First-principles data

Q: What does transition-state theory on r2SCAN+rVV10 give for the reaction Si-C + H2 → Si-H + H-C of one molecule with one Si-C bond in OSG network (SiCOH) of composition Si32C16O48H32 whose bridging units are 25% CH2 (a single typical 1.87 Å bond between the attacked Si (bound to 1 O, 3 C) and the leaving C (bound to 2 H, 2 Si, angles to the bond 109°, 110°, 116°)) (remark: not checked against measurements; the glass is a bond-switching model; other bonds change too; no tunnelling or back reaction)?
A: The log₁₀(k0/s⁻¹) at 25 °C, with the zero-point term absorbed into the prefactor k0 is 10.0, the log10 of the reaction rate constant k in s⁻¹ at 400 °C, starting from the molecular precursor state beside the bond is -13.4, the log₁₀ k_eff (effective rate per bond in s⁻¹, equilibrium with 1 bar gas, 400 °C) is -17.0, the log₁₀(k0/s⁻¹) at 400 °C, with the zero-point term absorbed into the prefactor k0 is 10.1, the log10 of the reaction rate constant k in s⁻¹ at 900 °C, starting from the molecular precursor state beside the bond is -3.5 and the log₁₀ k_eff (effective rate per bond in s⁻¹, equilibrium with 1 bar gas, 900 °C) is -7.0.

Task: estimate the rev-vdW-DF2//r2SCAN+rVV10 result for the reaction 1/2 H2(g) → H(surface) on H adsorbed on clean Rh(111), coverage 5.4 nm⁻² (0.75 nm² supercell) (remark: r2SCAN+rVV10 missed its lab check; its electronic state is in doubt; r2SCAN+rVV10's magnetism here may be an artefact).
Answer: mean energy change of the reaction on going from zero to this coverage -0.52 eV and mean ΔE_rxn from 4.0 nm⁻² up to this coverage -0.51 eV

Task: estimate the scalar-relativistic r2SCAN result for an isolated Cl⁰–Sc⁰ atom pair (lowest-energy spin-unrestricted solution found).
Answer: S² expectation value at an internuclear distance of 0.45 Å 0.00, S² expectation value at an internuclear distance of 0.5 Å 6.01, S² expectation value at an internuclear distance of 0.6 Å 6.01, S² expectation value at an internuclear distance of 0.7 Å 1.18, S² expectation value at an internuclear distance of 0.8 Å 6.00 and S² expectation value at an internuclear distance of 0.9 Å 6.00

Q: What does LAK on r2SCAN geometries give for an O atom (bonded to 1 In and 3 Zn; to 2 In and 2 Zn without the defect; 2.48 Å from the defect) at interstitial H (charge -1; as a hydroxyl; nearest metals Zn at 2.4 Å, Zn at 2.5 Å, Zn at 2.6 Å, Zn at 2.6 Å and Zn at 2.7 Å) in amorphous In-Zn oxide (In:Zn = 1:3) (remark: such values missed their lab check; a learned potential made the glass; it may ionize in a larger cell; metals trap two of the electrons, and in HSE06 such forms are almost never as stable as charge +1)?
A: The ¹⁷O quadrupole coupling C_Q (eQV_zz/h) is 1.81 MHz.

Q: What does ωB97M-V//ωB97X-D3(BJ) give for the reaction V(O)H2⁺(g, rearranged) → VH2(g) + O⁺(g) (remark: not checked against measurements; unsure, as CCSD(T) disagrees)?
A: The D(0 K) is 12.42 eV.

Q: What does HSE06+rVV10 on r2SCAN+rVV10 geometries give for single Cu atom on freestanding pristine monolayer 1T-PtS2 (remark: not checked against measurements)?
A: The cross-layer diffusion barrier starting at the landing site is 2.51 eV.

Q: What does PBEsol ΔSCF on r2SCAN geometries give for the magnesium–vacancy complex (Mg_{Zn}–V_{Zn}) in OZn (charge -2, atom: Zn with 4 O at 1.88 to 2.05 Å, 3.2 Å from the defect) (remark: such values missed their lab check, which had only other elements)?
A: The ΔEB(Zn 2p) relative to the perfect crystal is -0.94 eV.

Q: What does scalar-relativistic Hartree-Fock give for an isolated Be⁰–Cs⁰ atom pair (lowest-lying state found, measured from the free-atom dissociation limit) (remark: not checked against measurements)?
A: The interatomic potential at 0.4 Å is 913.6 eV, the interatomic potential at 0.45 Å is 686.9 eV, the interatomic potential at 0.5 Å is 525.4 eV, the interatomic potential at 0.6 Å is 316.3 eV, the interatomic potential at 0.7 Å is 198.1 eV and the interatomic potential at 0.8 Å is 130.6 eV.

Q: What does DD-PBE0 on HSE06 geometries give for the hydrogen interstitial (H_{i}) in zinc-blende GeSi (an ordered alloy, charge 0, spin 1/2, about C3v symmetry, nucleus: Ge with 4 Si at 2.41 to 2.75 Å, with the most spin) (remark: this charge is never the stable one; probably depends on the cell's size; sensitive to the k-mesh)?
A: The net unpaired spin inside the atomic Voronoi polyhedron is 0.126 electrons.

Q: What does optB88-vdW//rev-vdW-DF2 give for Al(C2H5)F adsorbed on the Al/Rh termination of RhAl(110) (remark: the same calculation in rev-vdW-DF2 missed its lab check)?
A: The ΔEf [Al(s), CH4(g), HF(g), H2(g) reference] is -2.00 eV.

Q: What does rev-vdW-DF2 give for an ordered monolayer of the thiol C6HF5S (R-SH → RS* + H*, R = pentafluorophenyl, H* on a surface anion) on adsorbate-free α-Al2O3(0001) (Γ = 2.56 molecules nm⁻², 1/cell) (remark: this kind of calculation missed its lab check; such changes were mostly too negative)?
A: The work function shift relative to the uncoated surface, from the vacuum potential step in the absence of band bending is 0.60 eV.

Task: estimate the harmonic transition-state theory on optB88-vdW//rev-vdW-DF2 result for CH2NH2* dissociation into CH2* and NH2* on Mo(111) (remark: the same calculation in rev-vdW-DF2 missed its lab check on barriers).
Answer: 200 °C forward rate constant, log10(k/s⁻¹) 5.8, 300 °C forward rate constant, log10(k/s⁻¹) 7.2, 400 °C forward rate constant, log10(k/s⁻¹) 8.2 and log10 of the reverse reaction rate per site in s⁻¹ at unit coverages and 300 °C -1.4

Task: estimate the PBE0-D3(BJ)//ωB97X-D3(BJ) result for the reaction SiHClI(g) → SiHCl(g) + I(g) (remark: not checked against measurements).
Answer: bond dissociation energy (BDE) at 0 K 2.15 eV

Q: What does HSE06 (relaxed in HSE06) give for O_i in low-density a-InGaZnO4 (ρ = 5.53 g/cm³) (site with a peroxo group for q = 0, binding Ga (1.91 Å) and Zn (2.02 Å) through one O, Zn (1.90 Å) and In (2.20 Å) through the other) (remark: a learned potential made the glass; not checked against measurements, and a related check on crystals missed; one site in one model; includes a lasting rearrangement of the glass; a lower form of another sort isn't counted)?
A: The effective electron correlation energy (U) is -0.80 eV.

Q: What does LAK with a full core hole on r2SCAN geometries give for an O atom (of a hydroxyl; neighbours Zn at 1.96 Å (which has 4 O), In at 2.13 Å (5 O); H at 0.979 Å; 0.98 Å from the defect) at interstitial H (charge +1; as a hydroxyl; nearest metals Zn at 2.3 Å, In at 2.5 Å, Zn at 2.6 Å, In at 2.7 Å and Zn at 3.2 Å) in amorphous InGaZnO_x (In/Ga/Zn molar ratio 1/1/2) (remark: such values missed their lab check; a learned potential made the glass)?
A: The shift in the O K-edge absorption threshold with respect to the same atom without the defect is 2.17 eV and the O K-edge absorption centroid shift relative to the same atom without the defect is 1.14 eV.

Q: What does scalar-relativistic Hartree-Fock give for an isolated C⁰–Ag⁰ atom pair (lowest-lying state found, measured from the free-atom dissociation limit) (remark: not checked against measurements)?
A: The interatomic potential at 1 Å is 39.30 eV, the interatomic potential at 1.1 Å is 24.63 eV, the interatomic potential at 1.2 Å is 15.61 eV, the interatomic potential at 1.3 Å is 9.892 eV, the interatomic potential at 1.4 Å is 6.172 eV and the interatomic potential at 1.5 Å is 3.674 eV.

Task: estimate the HSE06 on r2SCAN geometries result for an In atom (bonded to 6 O; 3.47 Å from the defect) at an O vacancy (charge +2; the missing O was bonded to 3 In; nearest metals In at 2.3 Å, In at 2.4 Å, In at 2.7 Å, Ga at 3.0 Å and Zn at 3.1 Å) in amorphous In-Ga-Zn oxide (In:Ga:Zn = 4:2:3) (remark: such values missed their lab check, which had only other elements; a learned potential made the glass; includes a lasting rearrangement of the glass).
Answer: ¹¹⁵In quadrupolar coupling constant C_Q -301 MHz

Q: What does r2SCAN+rVV10//rev-vdW-DF2 give for the reaction Ru(dmpd)2* → Ru(dmpd)* + dmpd* on Ru(0001) (dmpd: 2,4-dimethylpentadienyl) (remark: this method puts whole depositions too far uphill)?
A: The ΔE_rxn (species adsorbed separately) is -3.75 eV.

Task: estimate the r2SCAN+rVV10 result for the reaction [C2H3O2]* + HfCp2Me2 → Me* + [C2H3O2]Hf(C5H5)2Me (HfCp2Me2 = bis(cyclopentadienyl)dimethylhafnium) at a full inhibitor layer of acetic acid (bound by AcOH + OH* → C2H3O2* + H2O; 3.4 per nm²), less one molecule per cell, on a-SiO2 (4.1 OH/nm²) (surface cell area 1.45 nm²) (remark: not checked against measurements; one patch of a glass that a learned potential made; the slab has a lower form).
Answer: reaction energy from the separated reactants to the adsorbed products -1.88 eV and overall energy change of reaction from isolated reactants to isolated products -0.86 eV

Q: What does r2SCAN+rVV10 give for one Hf atom on a free-standing octahedral (1T) HfS2 monolayer missing one S atom from its upper face (adsorption from the upper side, relaxed)?
A: The Bader charge on the Hf atom is 0.87 e, the atomic moment of hafnium by Hirshfeld analysis is 0.00 μB, the total spin moment of the cell is 0 μB, the shortest Hf-S distance is 2.43 angstrom and the shortest Hf-Hf distance is 2.94 angstrom.

Q: What does ωB97M-V without VV10//ωB97X-D3(BJ) give for gaseous InMe3(PMe3) (name: trimethyl(trimethylphosphine)indium) (remark: not checked against measurements)?
A: The mean electronic polarisability at zero frequency is 21.5 Å^3.

Q: What does HISS give for an O dangling bond (backed by two Al) with added H near the interface of amorphous Al2O3 on monolayer MoS2 (1.2 Å into the amorphous Al2O3 from interface 1) (remark: one site in one model; a lower structure may be missing; not checked against measurements)?
A: The E_bind of H (isolated-atom reference, positive = stable against loss of the atom), same charge 0 with and without the atom is 5.64 eV, the binding energy (positive if bound) relative to a free H atom (Fermi level at mid-gap of monolayer MoS2) is 4.91 eV and the binding energy (positive if bound) relative to a free H atom (Fermi level at the CBM of monolayer MoS2) is 3.84 eV.

Task: estimate the ωB97X-D3(BJ) result for gaseous SiH3(OtBu) (name: (tert-butoxy)silane).
Answer: zero-point energy EZP 4.154 eV

Task: estimate the HSE06 (partly with r2SCAN force constants) + T-matrix and Boltzmann transport result for Ge on As's site in zinc-blende GaAs (F-43m) (charge -1, no free-carrier scattering) (remark: the same calculation in r2SCAN missed its lab check on dopants that give free carriers; the defect's scattering is probably a little low; the change in the bonds probably reaches beyond the atoms calculated).
Answer: concentration of defects at which the phonon thermal conductivity at 300 K falls by 10% 1.6e+20 cm⁻³

Q: What does scalar-relativistic LDA give for an isolated Tc⁰–Te⁰ atom pair (lowest-lying state found, measured from the free-atom dissociation limit) (remark: not checked against measurements)?
A: The interatomic potential at 1.4 Å is 45.21 eV, the interatomic potential at 1.5 Å is 28.24 eV, the interatomic potential at 1.6 Å is 16.44 eV, the interatomic potential at 1.8 Å is 3.677 eV, the interatomic potential at 2 Å is -1.710 eV and the interatomic potential at 2.2 Å is -4.009 eV.

Task: estimate the HSE06 on r2SCAN geometries result for a Zn atom (bonded to 5 O at 1.95 to 2.36 Å) in amorphous InGaZnO_x (In/Ga/Zn molar ratio 1/3/6) (defect-free, melt-quenched sample 2) (remark: such values missed their lab check; a learned potential made the glass).
Answer: zinc-67 quadrupolar coupling C_Q 18.6 MHz

Q: What does rev-vdW-DF2 give for L12 Pt3Zn (remark: not checked against measurements)?
A: The harmonic-level free energy change on formation from the elements at 200 °C is -0.311 eV atom⁻¹, the harmonic-level free energy change on formation from the elements at 300 °C is -0.310 eV atom⁻¹ and the harmonic-level free energy change on formation from the elements at 400 °C is -0.309 eV atom⁻¹.

Task: estimate the B3LYP-D4/C-PCM result for the transition state in the aqueous cleavage of the Ge-H bond of Ge(GeH3)3-H (a cluster model of germanium) by HF2⁻ (3 further explicit waters, etchant at 1 mol/L, direct path with no adduct; at this point: Ge-F forms, Ge-H breaks and H transfer).
Answer: Ge-H bond distance (bond to the leaving group) 1.960 angstrom, absolute value of the imaginary frequency 484 1/cm, length of the forming Ge–F bond 2.014 angstrom and angle between the forming bond and the leaving-group bond 177 deg

Task: estimate the r2SCAN+rVV10 result for a single Mo adatom on suspended graphene containing a H-passivated divacancy, one H on each of its 4 edge atoms (at its adsorption site).
Answer: Bader charge on the Mo atom 0.38 e, atomic moment of molybdenum by Hirshfeld analysis 5.09 μB, total spin moment of the cell 6 μB and shortest Mo-C distance 2.30 angstrom

Q: What does PW6B95-D3(BJ)//ωB97X-D3(BJ) give for the gas-phase ligand exchange Si(CH3)4 + BH3 → SiH(CH3)3 + BH2CH3 (remark: not checked against measurements)?
A: The reaction enthalpy ΔHr (298 K) is -12.9 kJ/mol.

Q: What does rev-vdW-DF2 give for the surface reaction CH4(a) → CH3(a) + H(a) on the Si termination of HfSi(210) (unit cell axes b < c < a)?
A: The dTS(C-H), breaking bond is 1.72 angstrom, the transition-state imaginary-mode wavenumber with immobile slab atoms, sign dropped is 581 1/cm, the net adsorbate charge at the transition state from Bader analysis is -0.73 e and the zero-point energy contribution to the forward activation barrier is -0.17 eV.

Task: estimate the LAK on r2SCAN geometries result for GaAs (F-43m) with C on 1.56% of the As sites (3.4×10²⁰ cm⁻³) (periodic array of neutral dopants, at the undoped r2SCAN lattice, no spin-orbit coupling) (remark: the same calculation in HSE06 missed its lab check).
Answer: optical band gap widening 0.169 eV, hole Drude effective mass 0.418 m₀ and Drude plasma frequency 1.06 eV